{"formula": "rhombohedral ScSbNi₂O₆", "sg": "R3, #146", "xc": "DFT (LDA)", "remark": "not the ground state; doubtful: it includes the strain energy of another functional's geometry", "E_f [eV per atom]": -1.79}
{"formula": "Pt2CuAs", "sg": "Fm-3m", "xc": "DFT-HSE06", "E_f [eV per atom]": -0.17}